Simulation summary

| Compound | System | Functional | Remark | Result |
|---|---|---|---|---|
| (Ca, Ta)-codoped w-GaN with Ca on 16.7% and Ta on 8.33% of cation sites | zero external stress, random alloy modelled by one Ga36Ca8Ta4N48 SQS, no domain walls | r²SCAN+rVV10 | - | clamped-ion piezoelectric constant e33 -0.81 C/m²; internal-strain part of the piezoelectric constant e33 1.86 C/m²; clamped-ion elastic constant C33 380 GPa |
| charge-compensated Gd/Ce co-doped polar orthorhombic HfO2 (Pca2_1) with Gd on 12.5% and Ce on 6.25% of cation sites and vacancies on 3.12% of O sites | σ = 0, Hf26Gd4Ce2O62 SQS (one configuration), monodomain, direction 1 = longest axis, direction 3 = +P defined from the fluorite structure | r²SCAN+rVV10 | the polar phase is strongly distorted | clamped-ion piezoelectric constant e33 0.37 C/m²; internal-strain part of the piezoelectric constant e33 -0.88 C/m²; clamped-ion elastic constant C33 439 GPa |
| (Na, Y)-codoped w-ZnO with Na on 8.33% and Y on 8.33% of cation sites | zero external stress, random alloy modelled by one Zn40Na4Y4O48 SQS, no domain walls | r²SCAN+rVV10 | - | clamped-ion piezoelectric constant e33 -0.57 C/m²; internal-strain part of the piezoelectric constant e33 2.17 C/m²; clamped-ion elastic constant C33 273 GPa |
| polar Pca2₁ Hf0.5Zr0.5O2 with cation-site fractions of 6.25% Ge and 6.25% Ti | σ = 0, Hf14Zr14Ge2Ti2O64 SQS (one configuration), monodomain, direction 1 = longest axis, direction 3 = +P defined from the fluorite structure | r²SCAN+rVV10 | functionals disagree widely | clamped-ion piezoelectric constant e33 0.57 C/m²; internal-strain part of the piezoelectric constant e33 -2.79 C/m² |
| GaN (wurtzite), Sc content 33.3% of cation sites | (0001) film, equibiaxial strain +2%, one SQS realization (Ga32Sc16N48), single polarization domain | r²SCAN+rVV10 | - | clamped-ion piezoelectric constant e33 -0.75 C/m²; internal-strain part of the piezoelectric constant e33 3.22 C/m²; clamped-ion elastic constant C33 337 GPa |
| charge-compensated Al/Ti co-doped polar orthorhombic HfO2 (Pca2_1) with Al on 6.25% and Ti on 3.12% of cation sites and vacancies on 1.56% of O sites | σ = 0, Hf29Al2TiO63 SQS (one configuration), monodomain, direction 1 = longest axis, direction 3 = +P defined from the fluorite structure | r²SCAN+rVV10 | - | clamped-ion piezoelectric constant e33 0.55 C/m²; internal-strain part of the piezoelectric constant e33 -2.15 C/m²; clamped-ion elastic constant C33 461 GPa |
| polar orthorhombic (Pca21) HfO2 with La on 6.25% of the cation sites, compensating vacancies on 1.56% of the O sites and uncompensated vacancies on 3.12% of the O sites | stress-free, one quasi-random Hf30La2O61 cell, single domain, axis 1 the long one and 3 along the polarization as counted from fluorite | r²SCAN+rVV10 | - | clamped-ion piezoelectric constant e33 0.54 C/m²; internal-strain part of the piezoelectric constant e33 -2.12 C/m²; clamped-ion elastic constant C33 423 GPa |
| ZnO (wurtzite), Ca content 41.7% of cation sites | zero external stress, random alloy modelled by one Zn28Ca20O48 SQS, no domain walls | r²SCAN+rVV10 | - | clamped-ion piezoelectric constant e33 -0.39 C/m²; internal-strain part of the piezoelectric constant e33 2.73 C/m²; clamped-ion elastic constant C33 212 GPa |
| (Li, Ga)-codoped w-ZnO with Li on 4.17% and Ga on 4.17% of cation sites | zero external stress, random alloy modelled by one Zn44Li2Ga2O48 SQS, no domain walls | r²SCAN+rVV10 | - | clamped-ion piezoelectric constant e33 -0.66 C/m²; internal-strain part of the piezoelectric constant e33 1.97 C/m²; clamped-ion elastic constant C33 312 GPa |
| HfO2 (polar orthorhombic Pca2₁) doped with Dy on 6.25% of the cation sublattice and charge-balanced by vacancies on 1.56% of O sites | σ = 0, Hf30Dy2O63 SQS (one configuration), monodomain, direction 1 = longest axis, direction 3 = +P defined from the fluorite structure | r²SCAN+rVV10 | - | clamped-ion piezoelectric constant e33 0.58 C/m²; internal-strain part of the piezoelectric constant e33 -1.95 C/m²; clamped-ion elastic constant C33 443 GPa |
| polar o-Hf0.5Zr0.5O2 with 18.8% of the cations replaced by Sn | σ = 0, Hf13Zr13Sn6O64 SQS (one configuration), monodomain, direction 1 = longest axis, direction 3 = +P defined from the fluorite structure | r²SCAN+rVV10 | - | clamped-ion piezoelectric constant e33 0.56 C/m²; internal-strain part of the piezoelectric constant e33 -3.24 C/m²; clamped-ion elastic constant C33 436 GPa |
| Hf0.5Zr0.5O2 (polar orthorhombic Pca2₁) doped with Cd on 9.38% of the cation sublattice and charge-balanced by vacancies on 4.69% of O sites | σ = 0, Zr15Hf14Cd3O61 SQS (one configuration), monodomain, direction 1 = longest axis, direction 3 = +P defined from the fluorite structure | r²SCAN+rVV10 | the polar phase is strongly distorted; a more distorted form of the stress-free polar phase is lower; functionals disagree widely | clamped-ion piezoelectric constant e33 0.43 C/m²; internal-strain part of the piezoelectric constant e33 -0.92 C/m² |